Crystal	Symmetry	Case	Method	Remark	Result	lab value
Mg2GeSiO6	I41/acd	no spin	r2SCAN+U+rVV10	-	density 4.10 g cm⁻³	-
VPdCuP2	Pmn2_1, orthorhombic	-	r2SCAN+rVV10	-	calculated band gap Eg 0.00 eV	-
Li8Au	I4/mmm	-	r²SCAN	-	net magnetic moment μ 0.00 μ_B/atom	-
VPt2Al3	P2_1/m, monoclinic	-	r²SCAN	-	largest local moment 2.20 μ_B; μ0M 0.00 T; unsigned degree of spin polarisation at EF 0.00 %; FM stabilisation energy against the most favourable competing order -28 meV per magnetic atom	-
Ag2PtZrO5	Cmcm, orthorhombic	-	r²SCAN	-	density 7.90 g cm⁻³; energy relative to the most stable decomposition products 112 meV per atom; cohesive energy per atom 4.88 eV per atom; electronic DOS g(EF) 0.07 per eV per atom	-
NiSi2S5	Pmma, orthorhombic	-	r2SCAN+rVV10	-	net magnetic moment μ 0.00 μ_B/atom	-
SrO2	R-3, rhombohedral	-	r²SCAN	-	net magnetic moment μ 0.00 μ_B/atom	-
V3PdSb3	P2_1/c, monoclinic	-	r2SCAN+rVV10	-	density 7.68 g cm⁻³; cohesive energy per atom 4.22 eV per atom; electronic DOS g(EF) 0.423 per eV per atom	-
CuAlSn2O6	C2/m, monoclinic	-	r2SCAN+rVV10	-	mean atomic volume 11.7 Å³/atom	-
rock-salt HfC	Fm-3m	-	r²SCAN	-	net magnetic moment μ 0.00 μ_B/atom	-
YBiFeMoO7	Cc, monoclinic	-	r2SCAN+rVV10	-	mean atomic volume 12.5 Å³/atom	-
Ta2NbO8	P-1	-	r²SCAN	-	K0 191 GPa	-
Sr8Mo8O23	I4/mmm	-	r²SCAN	-	net magnetic moment μ 0.01 μ_B/atom	-
Ti2O3	Pbcn, orthorhombic	-	r2SCAN+U	-	formation enthalpy -3.13 eV per atom	Ti2O3 (Cr2O3 type, R-3c): formation enthalpy -375.5 kcal/mol (298 K)
Ga2TaTe5	P-1, triclinic	-	r2SCAN+rVV10	the magnetic order is undecided	net magnetic moment μ 0.03 μ_B/atom	-
YBiCoO6	P-1	-	r2SCAN+U+rVV10	-	density 6.57 g cm⁻³; energy relative to the most stable decomposition products 83 meV per atom	-
Ca2AsI	Fd-3m, cubic	light: 450, lifetime: 1, gap: HSE06, bands: semilocal	HSE06, with r2SCAN's spin-orbit correction	-	calculated band gap Eg in the photovoltaic cell 2.09 eV	-
Mn4CoAu	P42/mmc	-	r²SCAN	-	formation enthalpy -0.19 eV per atom	-
NiIrO4	P-42_1m, tetragonal	-	r2SCAN+U	not an altermagnet	degree of spin polarisation of a current flowing in the best direction 0.00 %; largest altermagnetic band splitting 0.00 eV; avg. altermagnetic splitting ΔE_avg 0.000 eV	-
Cs3RbCaCr3Br6Cl6	R-3, rhombohedral	-	HSE06	-	calculated smallest direct gap 2.38 eV	-
MnFeCoGe	F-43m, cubic	(111)-oriented surface	r²SCAN	-	surface formation energy 1.77 J/m²	-
Sr2IrSiSe6	P-1, triclinic	-	r²SCAN	-	calculated smallest direct gap 0.90 eV	-
CoNi5Si3	Amm2	-	r²SCAN	-	rigidity modulus 85 GPa; Young's modulus 226 GPa	-
CuZrO3	P2_1/c, monoclinic	-	r²SCAN	-	density 5.90 g cm⁻³; energy relative to the most stable decomposition products 111 meV per atom; cohesive energy per atom 6.06 eV per atom	-